Simulation summary

compound & space group & case & functional & result \\
\hline
SnMn₄S₈ & No. 166 & - & DFT (r2SCAN) & 3d-projected electron count per Mn site in the occupied bands 5.2; occupied Mn 3d band center relative to the Fermi level -3.83 eV; 5s-projected electron count per Sn site in the occupied bands 1.6; occupied Sn 5s band center relative to the Fermi level -6.39 eV; 5p-projected electron count per Sn site in the occupied bands 1.7; 3p-projected electron count per S site in the occupied bands 4.7 \\
Mo₉O₂₆ & No. 13 & - & r2SCAN+U & shear elastic modulus 49.8 GPa; Young modulus 128 GPa; lateral contraction ratio ν 0.28; density ρ 4.24 g/cm³; hydrostatic bulk modulus 86.8 GPa; A^U 0.74 \\
Ir₃La₃Si₇ & No. 38 & - & DFT (r2SCAN) & 5d-projected electron count per La site in the occupied bands 2.2; occupied La 5d band center relative to the Fermi level -2.94 eV; 4f-projected electron count per La site in the occupied bands 0.2; occupied La 4f band center relative to the Fermi level -1.94 eV; 5d-projected electron count per Ir site in the occupied bands 8.1; occupied Ir 5d band center relative to the Fermi level -3.36 eV \\
Ga₄AgCu₃Ca₂ & No. 115 & - & DFT (r2SCAN) & bulk modulus B_0 77 GPa \\
ZnYFrPo₃ & No. 63 & - & r2SCAN+rVV10 & 4d-projected electron count per Y site in the occupied bands 1.9; Y 4d-band center vs. VBM (occupied states) -2.46 eV; 3d-projected electron count per Zn site in the occupied bands 10; Zn 3d-band center vs. VBM (occupied states) -7.15 eV; 6p-projected electron count per Po site in the occupied bands 4.8; Po 6p-band center vs. VBM (occupied states) -2.00 eV \\
CoNa₅O₂Te & No. 123 & - & DFT (r2SCAN) & largest magnetic moment from the spin density integrated over an atomic sphere 1.68 Bohr magnetons \\
Pt₃La₃Ge & No. 12 & - & DFT (r2SCAN) & DOS at the Fermi level (SOC included) 0.71 per eV per atom \\
RbLi2AcI6 & R-3 & - & r2SCAN+rVV10 & actinium electric field gradient (EFG) asymmetry parameter 0.00; V_zz at the I nucleus 4.47 ×10²¹ V/m²; iodine electric field gradient (EFG) asymmetry parameter 0.45; magnitude of e²qQ/h at the I site 74.4 MHz; highest ν_NQR(I) 21.5 MHz \\
Ba2La4CuPtO10 & Cmmm & - & DFT (r2SCAN) & average electron effective mass 26.00 mₑ \\
Ba2Zn3Al2 & C2/m & - & DFT (r2SCAN) & spectral width of the hyperbolic regime 0.00 eV; mean ε2 over 800–2500 nm (interband only, no Drude term) 37 \\
Ga₂Au₂Mg₂Sr & No. 166 & - & DFT (r2SCAN) & ε″ (interband, 3 eV) 10; ε″ (interband, 5 eV) 5.8 \\
hexagonal perovskite Ru₂ZnBa₃O₉ & - & - & DFT (r2SCAN) & effective hole mass parallel to the ab plane 8.7 mₑ; c-axis hole effective mass 3.5 mₑ \\
C12H8F12I2N2 & P-1 & - & r2SCAN+rVV10 & 5p-projected electron count per I site in the occupied bands 4.9; I 5p-band center vs. VBM (occupied states) -0.37 eV; 2p-projected electron count per F site in the occupied bands 5.2; F 2p-band center vs. VBM (occupied states) -5.50 eV \\
Cs2KSc3F12 & R-3m & - & DFT (r2SCAN) & electron mass m* in the basal (ab) plane 3.4 mₑ \\
CoSr₂PoO₆ & No. 14 & - & r2SCAN+U & splitting between the top valence band and the next same-spin band 0.01 eV \\
Pd₄La₂Sb₃As & No. 115 & - & hybrid DFT (HSE06) & calculated band gap E_g 0.0 eV \\
In₃CuP₂S₂ & No. 115 & - & hybrid DFT (HSE06) & calculated band gap E_g 1.0 eV \\
C₁₀H₁₃ClN₃O₃P & No. 2 & - & r2SCAN+rVV10 shifted to the HSE06 gap & 589 nm refractive index along an indicatrix axis inclined at 31° to a 1.54; real part of the refractive index at 589 nm with the electric field 44° off the b axis 1.79; principal refractive index at 589 nm (axis inclined 43° to c) 1.93 \\
Pt₂Ir & No. 164 & 193Ir Mössbauer spectrum & DFT (r2SCAN) & Ir Mössbauer isomer shift with respect to iridium metal -0.37 mm/s \\
BeNaH₃ & No. 14 & - & DFT (r2SCAN) & 1s-projected electron count per H site in the occupied bands 1.2; H 1s-band center vs. VBM (occupied states) -1.58 eV \\
LiFr₂H₃ & No. 63 & - & r2SCAN+rVV10 & 1s-projected electron count per H site in the occupied bands 1.6; H 1s-band center vs. VBM (occupied states) -0.60 eV \\
NiCdK₂F₆ & No. 225 & - & r2SCAN+U & avg. spin mag. moment per Ni (own + induced) 2 Bohr magnetons \\
LaPtZn3 & Cmcm & - & DFT (r2SCAN) & spectral width of the hyperbolic regime 0.00 eV; mean ε2 over 800–2500 nm (interband only, no Drude term) 54 \\
InAuAg₂Br₆ & No. 146 & - & r2SCAN+rVV10 & first-neighbor distance r(Au–Br) 2.57 Å; first-neighbor distance r(Ag–Br) 2.64 Å; first-neighbor distance r(In–Br) 2.68 Å \\
MgCu2-type Rh₂Ba & - & - & DFT (r2SCAN) & avg. spin mag. moment per Rh (own + induced) 0.26 Bohr magnetons \\
niobium(IV) sulfide (NbS₂) & No. 166 & - & r2SCAN+rVV10 & average Nb Bader charge 1.83 e; average S Bader charge -0.91 e \\
In₄Cu₃Sr₈N₅ & No. 71 & - & DFT (r2SCAN) & real part of the dielectric constant at a wavelength of 633 nm 9.9; imaginary permittivity ε″ at 633 nm 12 \\
YZrGa & P4/nmm & - & DFT (r2SCAN) & V_zz at the Y nucleus -2.32 ×10²¹ V/m²; yttrium electric field gradient (EFG) asymmetry parameter 0.00; V_zz at the Zr nucleus -6.78 ×10²¹ V/m²; zirconium electric field gradient (EFG) asymmetry parameter 0.00; magnitude of e²qQ/h at the Zr site 28.9 MHz; highest ν_NQR(Zr) 8.66 MHz \\
AuCaGe₂ & No. 63 & - & DFT (r2SCAN) & small-sphere absorption in water over the 400–700 nm range 19 μm²/μm³; small-sphere absorption in water over the 700–1350 nm range 6.2 μm²/μm³ \\
RuTl₃Br₇ & No. 1 & - & r2SCAN+rVV10 shifted to the HSE06 gap & RI (long-wavelength limit) 2.54; electronic contribution to the dielectric constant 6.43; refractive index at a wavelength of 589 nm 2.50; birefringence in the long-wavelength limit 0.412; optical anisotropy Δn (589 nm) 0.213; photon energy at which the direct absorption coefficient reaches 1 μm⁻¹ 1.44 eV \\
Cu₅Si₂ & No. 63 & - & DFT (r2SCAN) & reflectivity (450 nm) 48 %; reflectivity (550 nm) 67 %; reflectivity (633 nm) 85 %; reflectivity (650 nm) 86 % \\
YNi4Al & F-43m & - & DFT (r2SCAN) & Fermi-level density of states 0.69 per eV per atom \\